With r2SCAN, we obtain for a (001) slab of LuBi2O4Cl (space group P4/mmm, tetragonal) (remark: may be polar) a surface energy σ of 1.1 J/m^2. Calculations on SrSi7P10 (space group P1, triclinic) with HSE06 yield a calculated Eg of 1.4 eV. With r2SCAN+U+rVV10, we obtain for Rb2V3O8 (space group P4bm, tetragonal) (remark: the magnetic order is undecided) a maximum atomic magnetic moment μ_max of 0.66 μB, a magnetization of 0.05 T and an energy gain of the FM state over the most stable alternative spin configuration of 0.0 meV per magnetic atom. With r2SCAN+rVV10, we obtain for Al5C3N (space group P6_3mc, hexagonal) a magnetic moment per atom of 0.0 μ_B/atom. Calculations on Lu12BiSb3O28 (space group C2/m, monoclinic) with r2SCANh yield an atomic volume of 13 A^3/atom. With RPBE, we obtain for a (210) slab of VNiSi (space group Pnma, orthorhombic) a RPBE ΔE_ads(*H) of -0.65 eV, an energy of adsorption of OH (GGA-RPBE) of -0.60 eV and an energy of adsorption of H minus that of OH using the Hammer–Hansen–Nørskov revised PBE (RPBE) functional of -0.04 eV. With HSE06, we obtain for BaTe2O6 (space group Cmcm) a calculated Eg of 3.3 eV. Calculations on FeAs2O6 (space group P-31m, trigonal) with r2SCAN yield a maximum atomic magnetic moment μ_max of 3.51 μB, a magnetization of 0.00 T and an energy gain of the FM state over the most stable alternative spin configuration of -3 meV per magnetic atom.